First-principles data

BaPtSnSi2 (space group I4mm) by HSE06 → energy of formation -0.64 eV/atom
ScHf4Cu (space group P4/mmm) by PBEsol → bulk modulus 97 GPa